TiN(111) with a full monolayer of O at the next-layer N lattice sites and 1/3 ML H bonded to O, reaction O-H* + Hf(NMe2)4 → O-Hf(NMe2)3* + HNMe2 (Hf(NMe2)4 = tetrakis(dimethylamido)hafnium) at a full inhibitor layer of 3-hexyne (bound by hexyne + H* → C6H11*; 3.1 per nm²), less one molecule per cell,, 10 Pa gas pressure, 1.62 nm² cell by transition-state theory on rev-vdW-DF2//r2SCAN+rVV10 (remark: not checked against measurements; from a constrained structure, not a true saddle; other bonds change too; with estimated vibrations) -> log10 kr (reverse reaction, kr in s⁻¹) at 250 °C 10.3